First-principles data

Compound; Space group; Case; Theory; Remark; Migration energy E_m within the (100) plane excluding ZPE [eV]; (100) in-plane migration barrier with zero-point correction [eV]
IrSi; Pnma; interstitial S (S_i) diffusion, along the migration path, S displaces a host Si atom and occupies its site; DFT (r2SCAN); not checked against measurements; 1.89; 1.86